Computed values

La3Au3As4 [I-43d] by r²SCAN → bulk modulus K 85 GPa